DFT results

Co<sub>8</sub>HfZn<sub>3</sub> (P3m1); DFT-r2SCAN; N(E<sub>F</sub>) 0.83 per eV per atom
Cl<sub>9</sub>Mn<sub>2</sub>PdRb<sub>3</sub> (P-3m1); r2SCAN+U+rVV10; hole effective mass in the ab plane 5.2 m_0
IrP<sub>2</sub>Sc<sub>6</sub> (P-62m); DFT-r2SCAN; volume dependence of the magnetic moment, ∂ln m/∂ln V 0.34; bulk modulus (K) 97.0 GPa
Ag<sub>3</sub>AlLa<sub>6</sub> (P2<sub>1</sub>/m); DFT-r2SCAN; number of 3p electrons per aluminum atom in filled states 2.1; Al 3p-band center vs. E<sub>F</sub> (occupied states) -1.28 eV
LuTaO4 (P21/c); DFT-r2SCAN; formation energy from the elements -3.5 eV per atom
Se<sub>8</sub>TaTi<sub>3</sub> (R-3m); r2SCAN+rVV10; average Bader charge of Ti 1.68 e; average Bader charge of Ta 1.85 e; average Bader charge of Se -0.86 e
Cl<sub>5</sub>K<sub>4</sub>Rb (C2/m); DFT-HSE06; theoretical minimum direct band gap 6.53 eV; theoretical SOC-corrected band gap 6.49 eV
Ce<sub>2</sub>Na<sub>3</sub>NpS<sub>6</sub> (C2/m); DFT-r2SCAN; hole effective mass along the b axis 43 m_0; hole effective mass along the a axis 44 m_0
Bi<sub>2</sub>PuRb<sub>3</sub>S<sub>6</sub> (C2/m); r2SCAN+rVV10; max. atomic-sphere spin moment m<sub>s</sub> 4.75 Bohr magnetons
Sc3S4 (Cmmm); DFT-r2SCAN; intensity reflection coefficient at 450 nm 27 %; intensity reflection coefficient at 550 nm 17 %; intensity reflection coefficient at 633 nm 12 %; intensity reflection coefficient at 650 nm 11 %
Ac3Al2MoO9 (P-3m1); r2SCAN+U; m<sub>e</sub>* (∥ ab) 0.49 m_0; conduction-band effective mass along c 0.46 m_0
TlNiCo3O8 (C2/m); r2SCAN+U; B/G ratio 1.88; compressional wave velocity 5.34 km/s; transverse wave speed c<sub>T</sub> 2.98 km/s; average elastic wave velocity v<sub>m</sub> 3.32 km/s; θ<sub>Debye</sub> 436 K; minimum lattice thermal conductivity 1.2 W/m·K